Simulation summary

tetragonal intermetallic FeCu₂Al₇ [P4/mnc, tetragonal]
functional: r2SCAN
G-modulus: 80 GPa
elastic modulus: 197 GPa

trigonal PbGaTlHf₄N₂ [P3m1, trigonal]
functional: r2SCAN
formation energy per atom: -0.9 eV/atom

monoclinic GaAgLi₂SiS₅ [P2₁, monoclinic]
functional: HSE06
formation energy per atom: -1.0 eV/atom

trigonal RhSiTe [P3̄m1, trigonal]
functional: r2SCAN+rVV10
formation energy per atom: -0.2 eV/atom